First-principles data

According to HSE06, Mo5Ta2Ti [I4/mmm] (under uniaxial strain of +1.6% in the [110] direction) has a computed band gap of 0.0 eV.
At the HSE06 level, ordered AlP0.5As0.25Sb0.25 [P3m1] shows a computed band gap of 1.0 eV.
At the PBEsol level, Al8Pt3Pd3 [P2/m] shows a computed band gap of 0.0 eV.
At the HSE06 level, Li4BaAs2 [R-3m] shows a computed band gap of 1.3 eV.